Calculated properties

[a learned potential (on structures that it relaxed and DFT didn't)] forsterite (Mg2SiO4) (space group Pnma), ion: H, by: interstitial, directions: 3: ML-potential 3D percolation barrier for interstitial H migration = 1.142 eV